DFT results

formula & method & remark & result \\
\hline
a single Au adatom at an A step (with a square microfacet) of Rh(111) & RPBE & the same calculation in r2SCAN+rVV10 missed its lab check on barriers & activation energy for adatom hopping on the upper terrace 0.106 eV; step-edge diffusion barrier (hopping along the step's foot) 0.333 eV; E_hop for descent over the step (from the upper edge) 0.166 eV; Ehrlich–Schwoebel barrier for hopping (step-descent saddle energy minus terrace saddle energy) 0.042 eV; descent saddle-point energy for the exchange mechanism, relative to the upper-edge adsorption site 0.824 eV; saddle-point energy for step descent by exchange relative to the terrace-diffusion saddle point 0.700 eV \\
Nb/Ir(111) (single adatom, B step, triangular microfacet) & r2SCAN+rVV10 & this method missed its lab check on barriers; the program warned about an electronic state & activation energy for adatom hopping on the upper terrace 0.491 eV; E_hop for descent over the step (from the upper edge) 0.857 eV; descent saddle-point energy for the exchange mechanism, relative to the upper-edge adsorption site 0.447 eV \\
single nickel adatom at a close-packed step of W(110) & RPBE & the same calculation in r2SCAN+rVV10 missed its lab check on barriers & activation energy for adatom hopping on the upper terrace 0.464 eV; step-edge diffusion barrier (hopping along the step's foot) 0.468 eV; E_hop for descent over the step (from the upper edge) 0.702 eV; Ehrlich–Schwoebel barrier for hopping (step-descent saddle energy minus terrace saddle energy) 0.389 eV \\
isolated Ru adatom at the A step of stepped Ru(0001), the step having a square microfacet and Ni in every third edge site & PBEsol & the same calculation in r2SCAN+rVV10 missed its lab check on barriers; functionals disagree on its spin; the added element's arrangement is assumed & activation energy for adatom hopping on the upper terrace 0.784 eV; step-edge diffusion barrier (hopping along the step's foot) 1.592 eV; E_hop for descent over the step (from the upper edge) 0.966 eV; Ehrlich–Schwoebel barrier for hopping (step-descent saddle energy minus terrace saddle energy) 0.485 eV; saddle-point energy for step descent by exchange relative to the terrace-diffusion saddle point 0.122 eV \\
Ta/Hf(0001) (single adatom, B step, triangular microfacet) & r2SCAN+rVV10 & this method missed its lab check on barriers; the adatom is metastable, as it's lower once it enters or rearranges the surface; the slab's magnetism may be an artefact & activation energy for adatom hopping on the upper terrace 0.088 eV; step-edge diffusion barrier (hopping along the step's foot) 0.149 eV; E_hop for descent over the step (from the upper edge) 1.680 eV; Ehrlich–Schwoebel barrier for hopping (step-descent saddle energy minus terrace saddle energy) 1.610 eV; descent saddle-point energy for the exchange mechanism, relative to the upper-edge adsorption site 0.146 eV; saddle-point energy for step descent by exchange relative to the terrace-diffusion saddle point 0.076 eV \\
isolated Sn adatom at the A-type step (square microfacet) of Pd(111) & RPBE & the same calculation in r2SCAN+rVV10 missed its lab check on barriers; the slab's magnetism may be an artefact & activation energy for adatom hopping on the upper terrace 0.112 eV; step-edge diffusion barrier (hopping along the step's foot) 0.359 eV; E_hop for descent over the step (from the upper edge) 0.546 eV; Ehrlich–Schwoebel barrier for hopping (step-descent saddle energy minus terrace saddle energy) 0.555 eV; descent saddle-point energy for the exchange mechanism, relative to the upper-edge adsorption site 0.255 eV; saddle-point energy for step descent by exchange relative to the terrace-diffusion saddle point 0.264 eV \\
single palladium adatom at a close-packed step of Ni(100) & RPBE & the same calculation in r2SCAN+rVV10 missed its lab check on barriers & activation energy for adatom hopping on the upper terrace 0.640 eV; step-edge diffusion barrier (hopping along the step's foot) 0.299 eV; E_hop for descent over the step (from the upper edge) 0.948 eV; Ehrlich–Schwoebel barrier for hopping (step-descent saddle energy minus terrace saddle energy) 0.279 eV; descent saddle-point energy for the exchange mechanism, relative to the upper-edge adsorption site 0.911 eV; saddle-point energy for step descent by exchange relative to the terrace-diffusion saddle point 0.241 eV \\
single Al adatom at a B-type step on Al(111) with Mg in every other edge site & PBEsol & the same calculation in r2SCAN+rVV10 missed its lab check on barriers; the added element's arrangement is assumed & activation energy for adatom hopping on the upper terrace 0.076 eV; step-edge diffusion barrier (hopping along the step's foot) 0.488 eV; E_hop for descent over the step (from the upper edge) 0.746 eV; Ehrlich–Schwoebel barrier for hopping (step-descent saddle energy minus terrace saddle energy) 0.710 eV; descent saddle-point energy for the exchange mechanism, relative to the upper-edge adsorption site 0.010 eV; saddle-point energy for step descent by exchange relative to the terrace-diffusion saddle point -0.027 eV \\
a single Co adatom at a close-packed step of Au(100) & r2SCAN+rVV10 & this method missed its lab check on barriers & activation energy for adatom hopping on the upper terrace 0.914 eV; step-edge diffusion barrier (hopping along the step's foot) 0.579 eV; E_hop for descent over the step (from the upper edge) 1.122 eV; Ehrlich–Schwoebel barrier for hopping (step-descent saddle energy minus terrace saddle energy) 0.207 eV; descent saddle-point energy for the exchange mechanism, relative to the upper-edge adsorption site 0.332 eV; saddle-point energy for step descent by exchange relative to the terrace-diffusion saddle point -0.583 eV \\
isolated Mo adatom at the A-type step (square microfacet) of Ag(111) & PBEsol & the same calculation in r2SCAN+rVV10 missed its lab check on barriers; the adatom is metastable, as it's lower once it enters or rearranges the surface & activation energy for adatom hopping on the upper terrace 0.050 eV; step-edge diffusion barrier (hopping along the step's foot) 0.368 eV; E_hop for descent over the step (from the upper edge) 0.589 eV; Ehrlich–Schwoebel barrier for hopping (step-descent saddle energy minus terrace saddle energy) 0.566 eV; descent saddle-point energy for the exchange mechanism, relative to the upper-edge adsorption site 0.210 eV; saddle-point energy for step descent by exchange relative to the terrace-diffusion saddle point 0.187 eV \\
isolated Al adatom at the A-type step (square microfacet) of Os(0001) & RPBE & the same calculation in r2SCAN+rVV10 missed its lab check on barriers & activation energy for adatom hopping on the upper terrace 0.179 eV; step-edge diffusion barrier (hopping along the step's foot) 0.778 eV; E_hop for descent over the step (from the upper edge) 0.107 eV; Ehrlich–Schwoebel barrier for hopping (step-descent saddle energy minus terrace saddle energy) 0.025 eV \\